Simulation summary

At the HSE06 hybrid DFT level, the (100) surface plane of NiNbSi₂ [P4/nmm, no. 129] (d_slab = 3.5 Å) (remark: doubtful: it includes the strain energy of another functional's geometry) shows an E_surf of 2.4 J/m2.
At the MACE-MPA-0 (machine-learned potential) level, Cu₂Co [Fm3̄m, no. 225] shows a ΔHf of 0.7 eV/atom.
At the DFT-LDA level, the (001) surface plane of Bi₅Se₈ [F4̄3m, no. 216] (d_slab = 17.9 Å) shows a computed band gap Eg of 0.0 eV.
At the BEEF-vdW level, the (010) surface plane of FrSeO₂F [P2₁/m, no. 11] (d_slab = 9.9 Å) shows a computed direct gap Eg,dir of 3.664 eV.
According to r2SCAN meta-GGA, Sn₅SSe₄ [C2/m, no. 12] has a volume per atom of 27 A^3/atom.
At the HSE12 level, the (110) surface plane of MoSc₃N₄ [P2/c, no. 13] (d_slab = 7.9 Å) shows a valence band maximum below the vacuum level of 2.9 eV.
According to r2SCAN meta-GGA, the (100) surface plane of Ni₂SrSb₂ [P4/nmm, no. 129] (d_slab = 6.7 Å) has a workfunction of 3.8 eV.
At the DFT (PBEsol) level, the (001) surface plane of PtMoTi₃ [Cmcm, no. 63] (d_slab = 8.8 Å) shows a workfunction of 4.5 eV.